Simulation summary

r²SCAN run on HfO11Sr4Ti3 (Pm) finished: volumetric mass density = 5.626 g cm⁻³, average distance from each atom to its closest neighbor = 2.082 Å, unit-cell parameter a = 5.611 Å, length of lattice vector b = 5.596 Å, c lattice constant = 7.977 Å, angle β between the conventional lattice vectors a and c = 90.02 degrees
r²SCAN run on CoFe3Ir4Zr4 (P2/m) finished: volumetric mass density = 11.90 g cm⁻³, average distance from each atom to its closest neighbor = 2.631 Å, unit-cell parameter a = 4.904 Å, length of lattice vector b = 5.418 Å, c lattice constant = 7.147 Å, angle β between the conventional lattice vectors a and c = 90.64 degrees
GGA-PBEsol run on Co4FeNi3 (P-6m2) finished: volumetric mass density = 9.312 g cm⁻³, average distance from each atom to its closest neighbor = 2.440 Å, unit-cell parameter a = 4.910 Å, c lattice constant = 3.994 Å, avg. distance from Ni to its 12 NNs = 2.451 Å, avg. distance from Fe to its 12 NNs = 2.456 Å
r²SCAN run on InNi2Sn3 (Pn-3m) finished: volumetric mass density = 8.221 g cm⁻³, average distance from each atom to its closest neighbor = 2.682 Å, unit-cell parameter a = 6.194 Å, avg. distance from Sn to its 4 NNs = 2.682 Å, avg. distance from In to its 4 NNs = 2.682 Å
r²SCAN run on Pd10Au2In3Bi (Pmmm) finished: volumetric mass density = 12.51 g cm⁻³, average distance from each atom to its closest neighbor = 2.835 Å, unit-cell parameter a = 5.786 Å, length of lattice vector b = 5.837 Å, c lattice constant = 7.904 Å, avg. distance from In to its 12 NNs = 2.862 Å
r²SCAN run on Hf3ZrN4 (C2/c) finished: volumetric mass density = 12.18 g cm⁻³, average distance from each atom to its closest neighbor = 2.239 Å, unit-cell parameter a = 6.410 Å, length of lattice vector b = 12.82 Å, c lattice constant = 5.540 Å, angle β between the conventional lattice vectors a and c = 125.2 degrees
r2SCAN+D3(BJ) run on SnIr2O6 (C2/m) finished: volumetric mass density = 9.058 g cm⁻³, average distance from each atom to its closest neighbor = 2.024 Å, unit-cell parameter a = 12.32 Å, length of lattice vector b = 3.174 Å, c lattice constant = 5.619 Å, angle β between the conventional lattice vectors a and c = 91.56 degrees
r²SCAN run on AlCo6Fe3In2 (Immm) finished: volumetric mass density = 8.593 g cm⁻³, average distance from each atom to its closest neighbor = 2.473 Å, unit-cell parameter a = 4.124 Å, length of lattice vector b = 5.875 Å, c lattice constant = 12.40 Å, avg. distance from Al to its 8 NNs = 2.461 Å